At the rev-vdW-DF2 level, CH3CNHCH3 adsorbed on Ir(111) shows a shortest adsorbate-to-substrate C–Ir bond distance of 2.09 Å, a shortest adsorbate-to-substrate N–Ir bond distance of 2.13 Å, an intra-adsorbate C–C bond length of 1.51 Å and a maximum C-N bond length within the adsorbate of 1.49 Å.